Computed values

Task: estimate the RPBE//rev-vdW-DF2 result for the reaction CH3F* → CH3* + F* on Rh(100) (remark: a lower path, on which other bonds change too, may exist).
Answer: energy of the transition state relative to the gas-phase reactant 1.73 eV

Task: estimate the rev-vdW-DF2 result for the reaction MoCp(CO)2(NO)* → Mo(CO)2(NO)* + (Cp)* on Mo(110) precovered with 4.6 NH per nm² (1.75 nm² cell) (remark: this method missed its lab check on clean surfaces' barriers; the barrier may be far too high, as the path may not begin at the reactant's lowest pose; DFT didn't follow the whole path).
Answer: energy of the transition state relative to the gas-phase reactant -2.79 eV

Task: estimate the r2SCAN+rVV10//rev-vdW-DF2 result for the reaction Ru(cymene)(chd)* → Ru(cymene)* + chd* on Ru(0001) precovered with 10.1 H per nm² (1.59 nm² cell, chd: 1,3-cyclohexadiene, cymene: p-cymene) (remark: the same calculation in rev-vdW-DF2 missed its lab check on clean surfaces' barriers; the layer rearranges into a higher form than its reference, and a lower one may exist; the search may have missed a lower arrangement of the layer; the path may rise further; any barrier to entering the layer is left out; only an estimate, as no saddle converged).
Answer: energy of the transition state relative to the gas-phase reactant -0.52 eV

Q: What does optB88-vdW//rev-vdW-DF2 give for the reaction CH3OH* → CH2OH* + H* on Ir(111) precovered with 1.9 (Cp) per nm² (1.61 nm² cell) (remark: the same calculation in rev-vdW-DF2 missed its lab check on clean surfaces' barriers; the layer has a lower arrangement that the search missed; any barrier to entering the layer is left out)?
A: The energy of the transition state relative to the gas-phase reactant is 0.23 eV.